Task: estimate the PW6B95-D3(BJ)//ωB97X-D3(BJ) result for the gas-phase protolysis SiH3N(CH3)2 + H2O2 → SiH2(N(CH3)2)(OOH) + H2 (remark: the same calculation in ωB97M-V missed its lab check on activation energies).
Answer: activation enthalpy at 298 K (from separated reactants, singlet path) 125.3 kJ/mol

Q: What does r2SCAN-D4//ωB97X-D3(BJ) give for the gas-phase protolysis RuO(NH2)F3 + NH3 → RuO(NH2)2F2 + HF (remark: the same calculation in ωB97M-V missed its lab check on activation energies; the saddle lies below the separated products)?
A: The activation enthalpy at 298 K (from separated reactants, singlet path) is -32.6 kJ/mol.